With r²SCAN, we obtain for Fe₃GaAl₂ (#123) a mass density of 6.29 g/cm3, a decomposition energy (negative if stable) of 7 meV/atom, an energy of cohesion of 4.21 eV/atom and a Fermi-level density of states of 0.20 per eV per atom.
With r²SCAN+rVV10, we obtain for Mg(BF₄)F (#15) a magnetic moment of 0.00 μ_B/atom.